Simulation summary

## orthorhombic lithium strontium antimonide (Li4Sr3Sb4) (Immm, #71), r2SCAN structure, axes a < b < c
r2SCAN + Boltzmann transport with a constant relaxation time results
remark: this method missed its lab check on Hall coefficients for a constant mean free path; without dispersion, so weakly bound layers or chains may lie too far apart; its Fermi surface is small, so slight doping could change this greatly; a component's sign depends on the scattering that is assumed; so anisotropic that a polycrystal's value can lie far from the mean
weak-field ordinary Hall coefficient at 295 K with the magnetic field along the a axis: 66.1 ×10⁻¹⁰ m³/C
ordinary Hall coefficient for B ∥ b and ωcτ ≪ 1 at 295 K (RH < 0 for electrons): 188 ×10⁻¹⁰ m³/C
ordinary weak-field Hall coefficient at 295 K with the field along the c axis (negative for electron-like carriers): 42.7 ×10⁻¹⁰ m³/C
direction-averaged ordinary low-field Hall coefficient RH at 295 K (negative for electrons): 99.0 ×10⁻¹⁰ m³/C

## orthorhombic rubidium carbide (RbC8) (Fddd, #70), r2SCAN structure, axes a < b < c
LAK + Boltzmann transport with a constant mean free path results
remark: the same calculation in r2SCAN missed its lab check; so anisotropic that a polycrystal's value can lie far from the mean
weak-field ordinary Hall coefficient at 295 K with the magnetic field along the a axis: -11.5 ×10⁻¹⁰ m³/C
ordinary Hall coefficient for B ∥ b and ωcτ ≪ 1 at 295 K (RH < 0 for electrons): 2.35 ×10⁻¹⁰ m³/C
ordinary weak-field Hall coefficient at 295 K with the field along the c axis (negative for electron-like carriers): 1.06 ×10⁻¹⁰ m³/C
direction-averaged ordinary low-field Hall coefficient RH at 295 K (negative for electrons): -2.71 ×10⁻¹⁰ m³/C

## orthorhombic La2Sn5 intermetallic (Cmmm, #65), r2SCAN structure, axes a < c < b
LAK + Boltzmann transport with a constant mean free path results
remark: the same calculation in r2SCAN missed its lab check; a component's sign depends on the scattering that is assumed; so anisotropic that a polycrystal's value can lie far from the mean
weak-field ordinary Hall coefficient at 295 K with the magnetic field along the a axis: 3.16 ×10⁻¹⁰ m³/C
ordinary Hall coefficient for B ∥ b and ωcτ ≪ 1 at 295 K (RH < 0 for electrons): -3.49 ×10⁻¹⁰ m³/C
ordinary weak-field Hall coefficient at 295 K with the field along the c axis (negative for electron-like carriers): 13.4 ×10⁻¹⁰ m³/C
direction-averaged ordinary low-field Hall coefficient RH at 295 K (negative for electrons): 4.34 ×10⁻¹⁰ m³/C

## hexagonal HfPtAl intermetallic (P-62m, #189), r2SCAN structure
LAK + Boltzmann transport with a constant mean free path results
remark: the same calculation in r2SCAN missed its lab check; so anisotropic that a polycrystal's value can lie far from the mean
weak-field ordinary Hall coefficient at 295 K with the magnetic field along the a axis: 4.93 ×10⁻¹⁰ m³/C
ordinary weak-field Hall coefficient at 295 K with the field along the c axis (negative for electron-like carriers): 4.78 ×10⁻¹⁰ m³/C
direction-averaged ordinary low-field Hall coefficient RH at 295 K (negative for electrons): 4.88 ×10⁻¹⁰ m³/C

## hexagonal La7Pd3 intermetallic (P63mc, #186), r2SCAN structure
LAK + Boltzmann transport with a constant relaxation time results
remark: the same calculation in r2SCAN missed its lab check on Hall coefficients for a constant mean free path
weak-field ordinary Hall coefficient at 295 K with the magnetic field along the a axis: 5.49 ×10⁻¹⁰ m³/C
ordinary weak-field Hall coefficient at 295 K with the field along the c axis (negative for electron-like carriers): -10.4 ×10⁻¹⁰ m³/C
direction-averaged ordinary low-field Hall coefficient RH at 295 K (negative for electrons): 0.196 ×10⁻¹⁰ m³/C

## orthorhombic molybdenum nickel boride (Mo3NiB3) (Cmcm, #63), r2SCAN structure, axes a < b < c
PBEsol + Boltzmann transport with a constant mean free path results
remark: the same calculation in r2SCAN missed its lab check
weak-field ordinary Hall coefficient at 295 K with the magnetic field along the a axis: -2.49 ×10⁻¹⁰ m³/C
ordinary Hall coefficient for B ∥ b and ωcτ ≪ 1 at 295 K (RH < 0 for electrons): -0.525 ×10⁻¹⁰ m³/C
ordinary weak-field Hall coefficient at 295 K with the field along the c axis (negative for electron-like carriers): -3.05 ×10⁻¹⁰ m³/C
direction-averaged ordinary low-field Hall coefficient RH at 295 K (negative for electrons): -2.02 ×10⁻¹⁰ m³/C

## MoB (I41/amd), r2SCAN structure
HSE06 + Boltzmann transport with a constant relaxation time results
remark: the same calculation in r2SCAN missed its lab check on Hall coefficients for a constant mean free path
weak-field ordinary Hall coefficient at 295 K with the magnetic field along the a axis: -1.14 ×10⁻¹⁰ m³/C
ordinary weak-field Hall coefficient at 295 K with the field along the c axis (negative for electron-like carriers): -0.153 ×10⁻¹⁰ m³/C
direction-averaged ordinary low-field Hall coefficient RH at 295 K (negative for electrons): -0.813 ×10⁻¹⁰ m³/C

## LaCuPb (P63/mmc), r2SCAN structure
HSE06 + Boltzmann transport with a constant relaxation time results
remark: the same calculation in r2SCAN missed its lab check on Hall coefficients for a constant mean free path; the mean Hall coefficient's sign depends on the scattering that is assumed; so anisotropic that a polycrystal's value can lie far from the mean
weak-field ordinary Hall coefficient at 295 K with the magnetic field along the a axis: 20.0 ×10⁻¹⁰ m³/C
ordinary weak-field Hall coefficient at 295 K with the field along the c axis (negative for electron-like carriers): 25.8 ×10⁻¹⁰ m³/C
direction-averaged ordinary low-field Hall coefficient RH at 295 K (negative for electrons): 21.9 ×10⁻¹⁰ m³/C

## hexagonal hafnium rhodium germanide (HfRhGe) (P-62m, #189), r2SCAN structure
r2SCAN with spin–orbit coupling + Boltzmann transport with a constant relaxation time results
remark: the same calculation in r2SCAN missed its lab check on Hall coefficients for a constant mean free path
weak-field ordinary Hall coefficient at 295 K with the magnetic field along the a axis: 1.55 ×10⁻¹⁰ m³/C
ordinary weak-field Hall coefficient at 295 K with the field along the c axis (negative for electron-like carriers): 5.41 ×10⁻¹⁰ m³/C
direction-averaged ordinary low-field Hall coefficient RH at 295 K (negative for electrons): 2.84 ×10⁻¹⁰ m³/C

## L12 LaPd3 (Pm-3m, #221), r2SCAN structure
r2SCAN + Boltzmann transport with a constant relaxation time results
remark: this method missed its lab check on Hall coefficients for a constant mean free path
initial slope dρ_H/dB of the ordinary Hall resistivity at 295 K (negative if electron-like): 0.770 ×10⁻¹⁰ m³/C

## cubic lutetium thallium carbide (Lu3TlC) (Pm-3m, #221), r2SCAN structure
PBEsol + Boltzmann transport with a constant mean free path results
remark: the same calculation in r2SCAN missed its lab check; its Fermi surface is small, so slight doping could change this greatly
initial slope dρ_H/dB of the ordinary Hall resistivity at 295 K (negative if electron-like): -157 ×10⁻¹⁰ m³/C

## Heusler Cu2TiAl
RPBE + Boltzmann transport with electron-phonon scattering results
remark: the same calculation in r2SCAN missed its lab check on Hall coefficients for a constant mean free path
initial slope dρ_H/dB of the ordinary Hall resistivity at 295 K (negative if electron-like): -2.23 ×10⁻¹⁰ m³/C
lattice-scattering-limited Hall mobility at 295 K: 13 cm²/(V s)